First-principles data

WC predicts that cubic NbMo in Pm-3m (remark: doubtful: it includes the strain energy of another functional's geometry) has a total energy with respect to the Cmmm-ordered phase of -40.94 meV/atom.
GGA-PBE gives Mg4S2SeTe in Imma (Imma order with 46% unlike pairs) a total energy with respect to the Cmmm-ordered phase of -24.09 meV/atom.
GGA-PBEsol gives rhombohedral NbW in R-3m (remark: doubtful: it includes the strain energy of another functional's geometry) a total energy with respect to the Cmmm-ordered phase of 1.908 meV/atom.
GGA-PBE gives Nb3HfO8 in Imm2 (remark: doubtful: it includes the strain energy of another functional's geometry) a total energy with respect to the Cmmm-ordered phase of -48.11 meV/atom.